- NaCaHoH6 (P-6, no. 174): PET-OMat corrected by r²SCAN, by classical dynamics log ionic conductivity of H (or its upper limit) at 600 K with 2% of its sites empty -1.16 log₁₀ of S/cm